SrYTe2 in R-3m was studied in r2SCAN+rVV10, where its strontium 4d density of states at the Fermi energy per eV per strontium atom equals 0.36, its yttrium 4d density of states at the Fermi energy per eV per yttrium atom equals 1.13, its tellurium 5s density of states at the Fermi energy per eV per tellurium atom equals 0.004 and its tellurium 5p density of states at the Fermi energy per eV per tellurium atom equals 0.065.
Within r2SCAN+rVV10, K3BiS3 in P213 is found to have a 3p orbital population per K atom (occupied states) of 6.0, a K 3p-band center vs. VBM (occupied states) of -12.69 eV, a 6s orbital population per Bi atom (occupied states) of 1.8, a Bi 6s-band center vs. VBM (occupied states) of -9.81 eV, a 6p orbital population per Bi atom (occupied states) of 2.5 and a 3p orbital population per S atom (occupied states) of 5.0.
BaAg2Ga2 in P4/nmm was studied in r2SCAN, where its V/N equals 23.5 Å^3/atom.
Within r2SCAN, La2Ir2In3 in C2/m is found to have a 5d orbital population per La atom (occupied states) of 2.1, a centroid of the occupied La 5d PDOS (E_F = 0) of -2.56 eV, a 4f orbital population per La atom (occupied states) of 0.2, a centroid of the occupied La 4f PDOS (E_F = 0) of -1.76 eV, a 5d orbital population per Ir atom (occupied states) of 8.1 and a centroid of the occupied Ir 5d PDOS (E_F = 0) of -2.44 eV.
Sc5CoIr4 in P4/mmm was studied in r2SCAN, where its calculated band gap equals 0.00 eV.
Within r2SCAN+U, KTi3Si2O(PO4)6 in P-31c is found to have an electric field gradient (EFG) V_zz at potassium nuclei of -2.13 ×10²¹ V/m², an asymmetry parameter of the electric field gradient at K of 0.00, a magnitude of the K quadrupole coupling constant of 3.10 MHz, a highest NQR transition frequency for K of 1.55 MHz, an electric field gradient (EFG) V_zz at silicon nuclei of 0.05 ×10²¹ V/m² and an asymmetry parameter of the electric field gradient at Si of 0.00.
Within r2SCAN, Ba3Au2In9 in Immm is found to have an average volume of barium atoms by Bader partitioning of 27.9 Å^3, an average volume of gold atoms by Bader partitioning of 29.3 Å^3 and an average volume of indium atoms by Bader partitioning of 28.1 Å^3.
TaNbPt2Ga2 in Pm was studied in r2SCAN, where its V/N equals 18.2 Å^3/atom.